Calculated properties

According to r2SCAN+U, MgV4O4(PO4)4 [P-1] has an electron density of states mass of 4.5 m_e, an effective density of conduction states at 300 K of 2.4e+20 per cm³, a distance to the next conduction band of its spin of 0.10 eV, a distance to the conduction bottom of the other spin of 0.37 eV, a hole mass of 2.9 m_e and a hole density of states mass of 2.4 m_e.

According to r2SCAN+U, NiMoO4 (nickel molybdate) [Cmcm, orthorhombic] has an electron density of states mass of 13 m_e, an effective density of conduction states at 300 K of 1.1e+21 per cm³, a distance to the next conduction band of its spin of 0.00 eV, a hole mass of 2.9 m_e, a hole density of states mass of 2.7 m_e and an effective density of valence states at 300 K of 1.1e+20 per cm³.

At the r2SCAN level, BaCuHg2F8 [P-1] shows an electron density of states mass of 0.56 m_e, an effective density of conduction states at 300 K of 1.1e+19 per cm³, a distance to the next conduction band of its spin of 0.46 eV, a hole mass of 29 m_e, a hole density of states mass of 16 m_e and an effective density of valence states at 300 K of 1.5e+21 per cm³.

At the r2SCAN level, La2Te4O11 [C2/c] shows an electron density of states mass of 4.4 m_e, an effective density of conduction states at 300 K of 2.3e+20 per cm³, a distance to the next conduction band of 0.01 eV, a hole mass of 2.1 m_e, a hole density of states mass of 2.3 m_e and an effective density of valence states at 300 K of 8.5e+19 per cm³.

At the r2SCAN+U level, Mn3PaO6 [P1, triclinic] shows an electron density of states mass of 8.5 m_e, an effective density of conduction states at 300 K of 6.2e+20 per cm³, a distance to the next conduction band of its spin of 0.95 eV, a hole mass of 6.6 m_e, a hole density of states mass of 8.2 m_e and an effective density of valence states at 300 K of 5.9e+20 per cm³.

According to r2SCAN+rVV10, TlAgCu2Br4 [I222, orthorhombic] has an electron density of states mass of 0.74 m_e, an effective density of conduction states at 300 K of 1.6e+19 per cm³, a distance to the next conduction band of 1.04 eV, a hole mass of 1.3 m_e, a hole density of states mass of 1.4 m_e and an effective density of valence states at 300 K of 4.4e+19 per cm³.

At the r2SCAN+U level, Ca2CrRuO6 [C2/m, monoclinic] shows an electron density of states mass of 2.7 m_e, an effective density of conduction states at 300 K of 1.1e+20 per cm³, a distance to the next conduction band of its spin of 0.14 eV, a distance to the conduction bottom of the other spin of 1.27 eV, a hole mass of 3.5 m_e and a hole density of states mass of 5.1 m_e.

According to r2SCAN, DyPaN2Se [I4mm, tetragonal] has an electron density of states mass of 1.5 m_e, an effective density of conduction states at 300 K of 4.7e+19 per cm³, a distance to the next conduction band of 0.17 eV, a hole mass of 0.71 m_e, a hole density of states mass of 1.8 m_e and an effective density of valence states at 300 K of 6e+19 per cm³.

At the r2SCAN level, Ag3SbS4 [Pmn2_1, orthorhombic] shows an electron density of states mass of 0.13 m_e, an effective density of conduction states at 300 K of 1.2e+18 per cm³, a distance to the next conduction band of 0.75 eV, a hole mass of 0.97 m_e, a hole density of states mass of 1.2 m_e and an effective density of valence states at 300 K of 3.3e+19 per cm³.

According to r2SCAN+rVV10, Tl2PbThS4 [P2/m, monoclinic] has an electron density of states mass of 0.52 m_e, an effective density of conduction states at 300 K of 9.4e+18 per cm³, a distance to the next conduction band of 0.02 eV, a hole mass of 0.38 m_e, a hole density of states mass of 0.55 m_e and an effective density of valence states at 300 K of 1e+19 per cm³.

At the r2SCAN level, ordered Mg0.75Zn0.25O [R-3m, rhombohedral] shows an electron density of states mass of 0.37 m_e, an effective density of conduction states at 300 K of 5.7e+18 per cm³, a distance to the next conduction band of 2.44 eV, a hole mass of 3.1 m_e, a hole density of states mass of 5.5 m_e and an effective density of valence states at 300 K of 3.3e+20 per cm³.

At the r2SCAN+rVV10 level, Na2CdSnS4 [I-4, tetragonal] shows an electron density of states mass of 0.32 m_e, an effective density of conduction states at 300 K of 4.6e+18 per cm³, a distance to the next conduction band of 1.70 eV, a hole mass of 0.99 m_e, a hole density of states mass of 0.98 m_e and an effective density of valence states at 300 K of 2.4e+19 per cm³.